Calculated properties

Compound  Space group  System  Method  Remark  Result
(112̄3)-oriented Li₃ScIn₄ surface  R3̄m  -  r2SCAN  -  vacuum work function 3.80 eV
(112)-oriented Ba₂CuUO₆ surface  I4/m  -  r2SCAN  -  E_surf 0.78 J/m^2
Sr2GeO4  Fd-3m  -  HSE06 with independent particles  -  Abbe number νd calculated with HSE06 bands 38.8; ion-clamped IPA dielectric constant computed on HSE06 bands 3.11; α_HSE06(193 nm) 7.59 per μm
CuAl₂AsSe₂  I4̄m2  -  r2SCAN  -  electronic part of the relative permittivity at the r²SCAN level 7.35
CuMg₂InSe₄  Cm  -  r2SCANh  -  computed smallest direct gap 0.89 eV; D_calc 4.44 g/cm3; formation energy ΔEcp relative to the most competing phases 32 meV/atom
Ca₂MnN₃  Cmce  -  r2SCAN  -  mean atomic volume 13.5 Å^3/atom
chalcopyrite-type zinc germanium diphosphide  -  temperature: 300, bands: hse06, carriers: holes, doping: 19  phonons at Γ and the response to a field (r2SCAN)  -  static dielectric constant used in AMSET 12.2; effective polar optical phonon energy ħω_po 45 meV
AgHgF6  P-1  -  r2SCAN  -  D_calc 5.87 g/cm3; cohesive energy per atom 2.28 eV atom⁻¹
Sc₃Al₅O₁₂  Ia3̄d  -  r2SCANh, of the electrons alone, at long wavelengths  -  Δn 0.000; refractive index n 1.884
CdZnTe₂  I4̄2d  -  r2SCAN  -  net spin moment 0.00 Bohr magnetons per atom
CoPt₃O₆  Cmmm  -  HSE06  -  Λ at κ_cum/κL = 0.5 (HSE06 phonon BTE, 300 K) 102.2 nm; fraction of the scattering of heat-carrying phonons arising from four-phonon (4ph) processes in an HSE06 Boltzmann transport calculation at room temperature 8.9 %
HfTaRe₂  Fm3̄m  -  r2SCAN  -  mean atomic volume 16.7 Å^3/atom
theta-aluminium oxide  -  -  r2SCAN  the crystal is unstable  energy released on reaction with ice 0.41 eV per molecule
Bi₄Sb₃Te  P3̄m1  wavelength: 633, thickness: 10  r2SCAN+rVV10, from the optical spectrum  -  free-carrier plasma frequency ωp 1.34 eV
AgSbTeO₆  P3̄1c  -  phonons at Γ and the response to a field (r2SCAN)  -  static dielectric constant used in AMSET 8.8; effective polar optical phonon energy ħω_po 40 meV
BeCdSi2Sb4  I-4  -  r2SCAN  -  net spin moment 0.00 Bohr magnetons per atom